| compound | case | theory | remark | removal energy (at the easiest site found, with any ligands taken from the surface) [eV] |
|---|---|---|---|---|
| partially I-substituted Si(110):H (one H per top Si atom, 4.8 H nm⁻² exchanged for I) | removal of one surface atom as SiI2(g), in-plane supercell area: 1.25 nm2 | r2SCAN+rVV10 | not checked against measurements; an upper bound | 4.58 |
| Ge(100)-(2×1), with one H on each dimer atom, after adsorbing 18.8 O per nm² | removal of one surface atom as GeO(g), 1.28 nm² cell | RPBE//r2SCAN+rVV10 | not checked against measurements; a rebuilt layer, which a real surface needn't reach; an upper bound | 3.02 |
| 4H-SiC(0001)–H (one H per topmost Si) after Cl substitution at 6.1 sites per nm² | removal of one surface atom as CCl4(g), in-plane supercell area: 0.98 nm2 | r2SCAN+rVV10 | not checked against measurements; an upper bound; on the hexagonally stacked one of this polytype's two terraces | 15.53 |